Calculated properties

## Cr/1H-MoS<sub>2</sub> free-standing monolayer with one S2 double vacancy, both S atoms of a column removed (one Cr atom)
HSE06+rVV10 on r2SCAN+rVV10 geometries results
remark: not checked against measurements; the top is a crossing of two electronic states; assumes that the spin changes freely
barrier to pass through the sheet from where it lands: 3.73 eV